Formula & System & Method & Remark & Result \\
\hline
Pca2_1 HfO2 (011) slab in vacuum (12 cation layers) & bulk P ∥ c, clean slab & r2SCAN on r2SCAN+rVV10 geometries & not checked against measurements; includes the effect of the field from its faces' net charge; it may have no barrier to the lower form; only metastable & surface excess energy per unit area relative to the parent crystal, averaged over both sides 2.126 J m⁻²; energy with respect to the bulk monoclinic (P21/c) phase 472.4 meV per cation \\
freestanding (100)-oriented nonpolar Pbcn ZrO2 thin film with a thickness of 6 cation layers & hkl for a 5.0 × 5.6 × 5.2 Å cell, ε_biax = -1.5%, bare & PBEsol on r2SCAN+rVV10 geometries & not checked against measurements; the Pbcn crystal isn't quite a minimum; the film left that phase as it relaxed, and what it became depends on the search & surface excess energy per unit area, averaged over both sides and referenced to the equally strained crystal 1.171 J m⁻²; E − E_bulk(monoclinic P21/c, unstrained) 505.2 meV per cation; unsigned vacuum potential jump ΔV_vac between opposite faces 0.01 eV \\
Pca2_1 Hf0.5Zr0.5O2 (111) slab in vacuum (2 cation layers) & polar direction c, Hf/Zr/Hf/Zr plane sequence, each surface loses 4 O per 45 Å² cell and gains 2 F per O lost & one-shot HSE06 on r2SCAN+rVV10 orbitals and geometries & not checked against measurements; includes the effect of the field from its faces' net charge; it may have no barrier to the lower form; only metastable & area-normalized excess energy ΔE/2A (average of both faces, relative to the crystal and free HF and H2O at 0 K) -0.673 J m⁻²; ΔE vs. bulk m-phase (P21/c) and free HF and H2O at 0 K -410.6 meV per cation; substitution energy per O replaced with 2 F, relative to the clean slab, with HF as reactant and H2O as by-product (negative if exothermic) -1.319 eV \\